Simulation summary

Q: What does DFT (r2SCAN) give for LiVF6 (C2/m) (-1.2% uniaxial strain along [001])?
A: The frequency of the lowest Γ-point optical mode (negative values denote imaginary frequencies) is -38.07 1/cm, the average high-frequency dielectric constant is 2.444 and the n∞ (orientational average) is 1.563.

Q: What does DFT (PBEsol) give for Hf2CoN (Cmcm)?
A: The frequency of the lowest Γ-point optical mode (negative values denote imaginary frequencies) is 52.41 1/cm.